Simulation summary

| compound | case | functional | remark | result |
|---|---|---|---|---|
| RuCp2 adsorbed on InP(100)-(2×2), ending in P dimers with one H each | adsorbed as the whole molecule, 0.72 per square nanometre | r2SCAN+rVV10 | - | shortest nonbonded distance from H of the adsorbed species to In of the substrate surface 3.12 Å; largest adsorption-induced change in Ru-C bond length 0.013 Å |
| CH4* on bixbyite In2O3(111) fluorinated to 10.1 F per nm² | adsorbed as the whole molecule, 0.56 per square nanometre | r2SCAN+rVV10 | one of several forms of this termination | shortest nonbonded distance from H of the adsorbed species to In of the substrate surface 2.54 Å; largest adsorption-induced change in C-H bond length 0.009 Å |